* AlV2O4 (R-3m): DFT-r2SCAN bulk modulus B$_0$ 216 GPa